Computed values

Zr4Zn2O (C2/m)
functional: r2SCAN meta-GGA
density: 6.92 g/cm³
energy above competing phases: 26 meV/atom
cohesive energy: 5.09 eV/atom
states at Fermi level: 0.87 per eV per atom

K2Mo3Se18 (P21)
functional: r2SCAN meta-GGA
energy of formation: -0.48 eV/atom

SmLuO₃ (Pnma), (001) facet
functional: r2SCAN meta-GGA
surface energy: 1.36 J/m2

Y₂Te₄O₁₁ (C2/c)
functional: an optimally tuned hybrid with spin-orbit coupling
calculated band gap: 5.19 eV